Computed values

bare Cu(111), reaction [C2H5S]* + HfCl4 → Cl* + [C2H5S]HfCl3 at a full inhibitor layer of ethanethiol (bound by EtSH → C2H5S* + ½ H2; 6.1 per nm²), 1.48 nm² cell / r2SCAN+rVV10 / r‡(Hf–S) for the reacting atoms: 2.73 Å / r‡(Hf–Cl) for the reacting atoms: 3.09 Å / r‡(Cl–Cu) for the reacting atoms: 2.90 Å
pristine Ru(0001), reaction [C4H9S]* + HfI4 → I* + [C4H9S]HfI3 at a full inhibitor layer of butanethiol (bound by BuSH → C4H9S* + ½ H2; 5.7 per nm²), in-plane cell area 1.57 nm² / r2SCAN+rVV10 (remark: an inhibitor lifts off the surface, over an unknown barrier; includes a rearrangement of the surface) / r‡(Hf–S) for the reacting atoms: 2.34 Å / r‡(Hf–I) for the reacting atoms: 4.02 Å / r‡(I–Ru) for the reacting atoms: 3.53 Å
pristine W(110), reaction [C2H5S]* + HfCl4 → Cl* + [C2H5S]HfCl3* at a full inhibitor layer of diethyl sulfide (bound by Et2S → C2H5S* + C2H5*; 2.7 per nm²), in-plane cell area 1.48 nm² / r2SCAN+rVV10 (remark: an unconfirmed saddle) / r‡(Hf–S) for the reacting atoms: 2.58 Å / r‡(Hf–Cl) for the reacting atoms: 3.04 Å / r‡(Cl–W) for the reacting atoms: 2.45 Å